Computed values

Compound; Case; Theory; Remark; Result
aminated monoclinic HfO2(001), with 3.8 bridging NH2 and 3.8 bridging OH per nm², then modified (added HCl: 1.9 per nm²); recoil ejection of Cl from the surface, kick along the outward normal to the Cl atom, which has 2 Cl-Hf bonds to the surface and lies 0.96 Å below the highest atom, 1.06 nm² cell at 0 K, one trajectory after a recoil of 6.975 eV; r2SCAN molecular dynamics; -; "normal kinetic energy of the Cl atom at 8.68 fs 6.56 eV; normal kinetic energy of the Cl atom at 17.68 fs 5.95 eV; normal kinetic energy of the Cl atom at 26.68 fs 5.45 eV; normal kinetic energy of the Cl atom at 35.68 fs 5.03 eV; normal kinetic energy of the Cl atom at 46.18 fs 4.59 eV; normal kinetic energy of the Cl atom at 55.18 fs 4.25 eV"
pristine NiAl(110) after an uptake of 8.7 Cl atoms nm⁻²; recoil ejection of Cl from the surface, kick along the outward normal to the Cl atom, which has 1 Cl-Ni and 2 Cl-Al bonds to the surface and is outermost, 0.92 nm² cell at 0 K, one trajectory after a recoil of 3.829 eV; r2SCAN molecular dynamics; the fragment may still share charge with the slab where its flight was stopped; "normal kinetic energy of the Cl atom at 13.2 fs 3.18 eV; normal kinetic energy of the Cl atom at 24.57 fs 2.46 eV; normal kinetic energy of the Cl atom at 40.43 fs 1.74 eV; normal kinetic energy of the Cl atom at 55.98 fs 1.27 eV; normal kinetic energy of the Cl atom at 78.04 fs 0.90 eV; normal kinetic energy of the Cl atom at 101.41 fs 0.72 eV"